Computed values

| crystal | symmetry | case | theory | remark | mean electron mass [m_e] | experiment |
|---|---|---|---|---|---|---|
| Ba3SrTe4 | Pm-3m | +2% uniaxial strain along [110] | DFT-PBEsol | - | 0.35 | - |
| BaSrHf2O6 | Fm-3m | - | TPSS | - | 0.44 | - |
| Ge1 O6 Si2 | #21 | +1.5% axial strain along [010] at fixed cross-section | DFT-PBEsol | - | 0.53 | - |
| Pb2ZrTiO6 | Fm-3m | - | DFT (r2SCAN) | doubtful | 0.79 | - |
| O4 Sn3 Zn1 | #107 | uniaxial strain ε = -1% along [001] | PBE+D3(BJ) | - | 0.32 | - |
| beta-Si3N4 | P63/m | -1.5% biaxial strain in the (10-10) plane | GFN1-xTB (tight binding) | - | 1.23 | Si3N4 (amorphous): electron mass = 0.5 m_e (film, approximate value) |
| InAl3P2As2 | Pmm2 | - | DFT (r2SCAN) | - | 0.30 | - |
| O8 Ti3 Zr1 | #10 | -1.5% (100) biaxial strain | DFT-PBE | doubtful | 0.97 | - |
| Br2 Nb1 Se2 | #12 | - | r²SCAN+D3(BJ)-ATM | doubtful | 0.57 | - |
| silicon dioxide (SiO2) | #33 | uniaxial strain ε = +3.6% along [001] | PBE+D3(BJ) | - | 0.54 | SiO2 (amorphous): electron mass = 0.5 m_e (film, tunnelling effective mass, thermally grown thin oxide, Fowler-Nordheim tunnelling) |
| Al1 As3 Ga3 P1 | #38 | uniaxial strain ε = +0.8% along [010] | DFT (LDA) | - | 0.07 | - |
| Mg4 O8 Si1 Sn1 | #156 | uniaxial strain ε = +1.5% along [0001] | revTPSS | - | 0.40 | - |